r²SCAN gives the barium lutetium oxide Ba3Lu4O9 (R3, no. 146) a mass density of 8.00 g/cm³, an energy relative to the most stable decomposition products of -8 meV/atom and a cohesive energy E_c of 6.51 eV atom⁻¹.
r2SCAN+rVV10 predicts that the magnesium zinc selenide MgZn2Se3 (Cc, no. 9) has a mass density of 4.59 g/cm³, an energy relative to the most stable decomposition products of 18 meV/atom and a cohesive energy E_c of 3.23 eV atom⁻¹.
r²SCAN predicts that the (0001) surface plane of barium thorium palladium phosphide BaThPd2P2 (P-3m1, no. 164) (remark: on (0001), S next to Ba, H to P) has a final-state energy for H2S dissociation onto adjacent sites (r2SCAN) of -1.93 eV.
r²SCAN gives the (100) surface plane of barium titanium oxide Ba2Ti5O9 (P4/mmm, no. 123) a surface energy σ of 1.08 J/m2.